Formula  Case  Functional  Remark  Result
an O vacancy holding two H in amorphous In-Ga oxide (In:Ga = 1:5)  mean over sites  r2SCAN + transition-state theory  a learned potential made the glass; not checked against measurements  log10(Γ/s⁻¹) of the minimum-barrier 2 H(metal) → H(metal) + hydroxyl transition, q = 0, T = 100 °C -1.0; log10(Γ/s⁻¹) of the minimum-barrier 2 H(metal) → H(metal) + hydroxyl transition, q = 0, T = 250 °C 3.0; log10(Γ/s⁻¹) of the minimum-barrier 2 H(metal) → H(metal) + hydroxyl transition, q = 0, T = 400 °C 5.2
oxygen vacancy in amorphous In–Zn–O (In:Zn = 1:1)  average over sites  DD-PBE0 + transition-state theory with r2SCAN prefactors  a learned potential made the glass; not checked against measurements  log10(k/s⁻¹) for the lowest-barrier vacancy jump at 100 °C, q = +2 4.7; log10(k/s⁻¹) for the lowest-barrier vacancy jump at 250 °C, q = +2 7.0; log10(k/s⁻¹) for the lowest-barrier vacancy jump at 400 °C, q = +2 8.3
interstitial H2 in amorphous Ga-Zn-O (Ga:Zn = 5:1)  average over sites adjacent to voids  HISS + transition-state theory with r2SCAN prefactors  a learned potential made the glass; not checked against measurements  log10 of the lowest-barrier hop rate per second for H2 migration, charge 0, at 100 °C -0.2; log10 of the lowest-barrier hop rate per second for H2 migration, charge 0, at 250 °C 3.4; log10 of the lowest-barrier hop rate per second for H2 migration, charge 0, at 400 °C 5.3
H_i defect in amorphous In-Zn oxide, cation ratio In:Zn = 5:1  average over sites  HSE06 + transition-state theory with r2SCAN prefactors  a learned potential made the glass; not checked against measurements  log10 of the proton hop rate (s⁻¹) to another O, lowest-barrier hop, charge state +1, 100 °C 5.1; log10 of the proton hop rate (s⁻¹) to another O, lowest-barrier hop, charge state +1, 250 °C 7.3; log10 of the proton hop rate (s⁻¹) to another O, lowest-barrier hop, charge state +1, 400 °C 8.6
H_i in a-In-Ga-Zn-O (In:Ga:Zn = 1:4:1)  average over sites  HSE06 + transition-state theory with r2SCAN prefactors  a learned potential made the glass; not checked against measurements; in r2SCAN it would probably ionise first at some sites; a larger cell would probably lower r2SCAN's barrier at some sites  log10 hopping rate [s⁻¹], metal-bound H to OH, lowest-Ea hop, charge state -1, 100 °C -2.1; log10 hopping rate [s⁻¹], metal-bound H to OH, lowest-Ea hop, charge state -1, 250 °C 2.4; log10 hopping rate [s⁻¹], metal-bound H to OH, lowest-Ea hop, charge state -1, 400 °C 4.8
an O vacancy holding one H in amorphous In-Ga oxide (In:Ga = 3:1)  mean over sites  HISS + transition-state theory with r2SCAN prefactors  a learned potential made the glass; not checked against measurements; in r2SCAN it would probably ionise first at some sites  log10(rate/s⁻¹) at T = 100 °C, metal-bound H hopping to another metal by the lowest-barrier path, charge +1 -9.3; log10(rate/s⁻¹) at T = 250 °C, metal-bound H hopping to another metal by the lowest-barrier path, charge +1 -2.9; log10(rate/s⁻¹) at T = 400 °C, metal-bound H hopping to another metal by the lowest-barrier path, charge +1 0.7
oxygen vacancy in amorphous In–Zn–O (In:Zn = 1:2)  average over sites  DD-PBE0 + transition-state theory with r2SCAN prefactors  a learned potential made the glass; not checked against measurements  log10(k/s⁻¹) for the lowest-barrier vacancy jump at 100 °C, q = +2 6.7; log10(k/s⁻¹) for the lowest-barrier vacancy jump at 250 °C, q = +2 8.6; log10(k/s⁻¹) for the lowest-barrier vacancy jump at 400 °C, q = +2 9.6
O vacancy that has trapped two H in amorphous In–Ga–Zn oxide of composition In:Ga:Zn = 1:2:1  average over sites  HSE06 (relaxed in HSE06) + transition-state theory with r2SCAN prefactors  a learned potential made the glass; not checked against measurements  log10(Γ/s⁻¹) of the minimum-barrier 2 H(metal) → H(metal) + hydroxyl transition, q = 0, T = 100 °C -1.6; log10(Γ/s⁻¹) of the minimum-barrier 2 H(metal) → H(metal) + hydroxyl transition, q = 0, T = 250 °C 2.5; log10(Γ/s⁻¹) of the minimum-barrier 2 H(metal) → H(metal) + hydroxyl transition, q = 0, T = 400 °C 4.8
O vacancy binding two H atoms in a-In2O3  average over sites  DD-PBE0 + transition-state theory with r2SCAN prefactors  a learned potential made the glass; not checked against measurements; in r2SCAN it would probably ionise first at some sites  log10(rate/s⁻¹) at T = 100 °C, metal-bound H hopping to another metal by the lowest-barrier path, charge 0 3.5; log10(rate/s⁻¹) at T = 250 °C, metal-bound H hopping to another metal by the lowest-barrier path, charge 0 6.1; log10(rate/s⁻¹) at T = 400 °C, metal-bound H hopping to another metal by the lowest-barrier path, charge 0 7.6
H_i in a-In-Ga-Zn-O (In:Ga:Zn = 2:1:3)  average over sites  HISS + transition-state theory with r2SCAN prefactors  a learned potential made the glass; not checked against measurements; only 10 of 28 sites gave a value; in r2SCAN it would probably ionise first at some sites; a larger cell would probably lower r2SCAN's barrier at most sites  log10 hopping rate [s⁻¹], metal-bound H to OH, lowest-Ea hop, charge state -1, 100 °C -2.0; log10 hopping rate [s⁻¹], metal-bound H to OH, lowest-Ea hop, charge state -1, 250 °C 2.3; log10 hopping rate [s⁻¹], metal-bound H to OH, lowest-Ea hop, charge state -1, 400 °C 4.8
H at an O vacancy site in amorphous Ga Zn oxide with Ga and Zn in the atomic ratio 2:1  average over sites  HISS + transition-state theory with r2SCAN prefactors  a learned potential made the glass; not checked against measurements  log10 hopping rate [s⁻¹], metal-bound H to OH, lowest-Ea hop, charge state +1, 100 °C -7.1; log10 hopping rate [s⁻¹], metal-bound H to OH, lowest-Ea hop, charge state +1, 250 °C -1.4; log10 hopping rate [s⁻¹], metal-bound H to OH, lowest-Ea hop, charge state +1, 400 °C 1.9
oxygen vacancy in amorphous Ga–Zn–O (Ga:Zn = 1:1)  average over sites  HISS + transition-state theory with r2SCAN prefactors  a learned potential made the glass; not checked against measurements; in r2SCAN it would probably ionise first at most sites; a larger cell would probably lower r2SCAN's barrier at some sites  log10(k/s⁻¹) for the lowest-barrier vacancy jump at 100 °C, q = 0 -13.9; log10(k/s⁻¹) for the lowest-barrier vacancy jump at 250 °C, q = 0 -6.0; log10(k/s⁻¹) for the lowest-barrier vacancy jump at 400 °C, q = 0 -1.7